compound  space group  theory  result  measured
LaCuSn  P6_3/mmc  DFT (r2SCAN)  mass density 7.07 g/cm^3; energy relative to competing phases -49 meV atom⁻¹; cohesive energy per atom 4.35 eV/atom; density of states at the Fermi level 0.16 per eV per atom  -
CsSbS2  Cm  r2SCAN+rVV10  mass density 4.53 g/cm^3; cohesive energy per atom 3.22 eV/atom  -
VIrSn4  I4/mcm  DFT (PBEsol)  mass density 9.71 g/cm^3; density of states at the Fermi level 0.59 per eV per atom  -
Sr4SiI4  C2/m  r2SCAN+rVV10  mass density 4.08 g/cm^3; energy relative to competing phases -19 meV atom⁻¹; cohesive energy per atom 3.56 eV/atom  -
SrNiO2  Cmcm  r2SCAN+U+rVV10  mass density 5.43 g/cm^3; energy relative to competing phases 141 meV atom⁻¹  -
Cs2MnGeCl6  Amm2  r2SCAN+rVV10  mass density 3.62 g/cm^3; energy relative to competing phases 15 meV atom⁻¹; cohesive energy per atom 3.49 eV/atom  -
LiInSi2As4  I-4  r2SCAN+rVV10  mass density 4.38 g/cm^3; energy relative to competing phases -2 meV atom⁻¹; cohesive energy per atom 3.58 eV/atom  -
marcasite ruthenium diphosphide  -  DFT (r2SCAN)  mass density 6.19 g/cm^3; energy relative to competing phases -77 meV atom⁻¹; cohesive energy per atom 5.05 eV/atom  density = 6.26 g/cm³ (loellingite, 298 K)